{"formula": "GaZn8Ni6(10-11) surface", "sg": "R-3", "case": "11.1 Å slab", "xc": "r²SCAN", "mean nearest-neighbour (NN) spacing [Å]": 2.381, "film thickness t from the outermost nuclear positions [Å]": 9.753, "closest atom–atom distance [Å]": 2.299}
{"formula": "GaAuZr4N2", "sg": "P-6m2", "case": "point defect Ga_Zr× (site 1 of 2), 32 atoms/cell", "xc": "r²SCAN+SOC", "electronic DOS in a window of about ±0.4 eV centered on the Fermi energy [states/eV per atom]": 0.419}
{"formula": "Ag8Cu", "sg": "P-1", "case": "(001) surface, 12.2 Å film", "xc": "r²SCAN", "surface energy [J/m2]": 1.07}
{"formula": "Rh4Ir5(100) surface", "sg": "I4/mmm", "case": "12.1 Å slab", "xc": "optB88-vdW", "electronic DOS in a window of about ±0.2 eV centered on the Fermi energy [states/eV per atom]": 1.257}
{"formula": "Ca2SrTe3(001) surface", "sg": "Immm", "case": "13.6 Å slab", "xc": "HSE12+SOC", "calculated band gap [eV]": 2.30}
{"formula": "Pd5Se2(001) surface", "sg": "C2/c", "case": "13.6 Å slab", "xc": "optB88-vdW", "calculated band gap [eV]": 0.00}
{"formula": "Ag6Eu2SrSi6", "sg": "Fmmm", "xc": "GGA-PBEsol", "cell volume per atom [Å3/atom]": 18.9}
{"formula": "Mg2RhSn", "sg": "P63/mmc", "case": "Au substituting for Rh, 1 in 8", "xc": "r²SCAN", "electronic DOS in a window of about ±0.4 eV centered on the Fermi energy [states/eV per atom]": 0.285}
{"formula": "WMo3S3Se5", "sg": "Pm", "case": "Te substituting for Se (site 4 of 5), 1 in 10", "xc": "r²SCAN+D3(BJ)", "a-axis lattice constant [Å]": 5.648, "cell length b [Å]": 3.265, "c [Å]": 12.98, "mean dopant-site bond length (CN = 3) [Å]": 2.694, "ΔV/V (per-atom volumes) [%]": 1.914}
{"formula": "TlOCl (thallium oxychloride)", "sg": "Pmmn", "case": "ultrathin sheet, 1-layer-thick film", "xc": "HSE06+D3", "calculated band gap [eV]": 2.26}
{"formula": "Co6CrMn2Ge3", "sg": "C2/m", "xc": "GGA-PBEsol", "mean bond length at the Mn site for 14-fold coordination [Å]": 2.627, "mean bond length at the Cr site for 14-fold coordination [Å]": 2.626}
{"formula": "VHfSi2O7", "sg": "C2", "xc": "r²SCAN", "a-axis lattice constant [Å]": 6.534, "cell length b [Å]": 8.485, "c [Å]": 4.715}